Simulation summary

triclinic Na$_{2}$Co$_{5}$O$_{10}$ (P1); r2SCAN+U; E$_{f}$ -1.25 eV atom⁻¹
tetragonal Cr$_{2}$RuO$_{6}$ (P4$_{2}$/mnm); PBE; E$_{f}$ -1.59 eV atom⁻¹
cubic V$_{6}$CoRh (Pm$\bar{3}$); r²SCAN; atomic volume 12.9 Å3/atom
TaRhGe (F-43m); r²SCAN; E$_{f}$ -0.62 eV atom⁻¹